Calculations on the (112̄0) facet of trigonal CsScGeBr₆ (space group P312) (t_film = 14.0 Å) with DFT (PBEsol) yield an E_vac − E_CBM of 3.63 eV.
Calculations on a sheet of Pt2SSe2Te (space group P21) (1 layer) with rVV10 (remark: doubtful) yield an E_vac − E_CBM of 4.32 eV.
With HSE12s, we obtain for the (001) facet of anticotunnite lithia (t_film = 11.7 Å) an E_vac − E_CBM of 0.89 eV.
With DFT-LDA, we obtain for the (100) facet of orthorhombic KSnH (space group Ama2) (t_film = 7.0 Å) an E_vac − E_CBM of 1.88 eV.
Calculations on the (010) facet of orthorhombic Ga₂AlPAs₂ (space group Imm2) (t_film = 4.0 Å) with DFT (PBEsol) yield an E_vac − E_CBM of 3.78 eV.
With DFT-LDA, we obtain for a slab cut parallel to the (100) plane of Sc₅SbSe₅ (≈12-Å-thick layer with the outermost Sc substituted by Bi, indices in the ordered crystal's lattice basis) an E_vac − E_CBM of 4.17 eV.
Calculations on the (101̄0) facet of trigonal MgPb₂Se₃ (space group P3̄m1) (t_film = 7.2 Å) with HSE12 yield an E_vac − E_CBM of 3.50 eV.
With DFT (PBEsol), we obtain for the (10-10) surface of Zn3S2Te (space group P63mc) (3.4 Å film) an E_vac − E_CBM of 3.64 eV.
With HSE12, we obtain for a slab cut parallel to the (010) plane of LuYO₄ (with a thickness of about 7 Å, orientation given in the ordered crystal's own axes) an E_vac − E_CBM of 1.11 eV.
Calculations on the (001) facet of monoclinic MgAgCl₃ (space group P2₁/m) (t_film = 17.7 Å) with HISS yield an E_vac − E_CBM of 3.21 eV.
Calculations on the (001) facet of K2NiF4-type strontium orthotitanate (t_film = 18.8 Å) with HSEsol yield an E_vac − E_CBM of 1.63 eV.
Calculations on the (112̄0) facet of rhombohedral In₅N₃As₂ (space group R3̄m) (t_film = 3.5 Å) with HSE12s (remark: doubtful: this k-mesh is coarse for a metal) yield an E_vac − E_CBM of 4.34 eV.
With HSE06 hybrid DFT, we obtain for the (100) facet of lithium tungsten oxide-IV (t_film = 9.8 Å) an E_vac − E_CBM of 1.54 eV.
Calculations on the (001) surface of Sr3SiO (space group Pnma) (7.0 Å film) with HSE12s yield an E_vac − E_CBM of 1.62 eV.
With DFT (PBEsol), we obtain for an atomically thin sheet of SnGeBi₄Te₈ an E_vac − E_CBM of 4.33 eV.
Calculations on an atomically thin sheet of monoclinic ScSbSe₂Te (space group Cm) (2-layer-thick film) with HISS+SOC (remark: doubtful) yield an E_vac − E_CBM of 3.52 eV.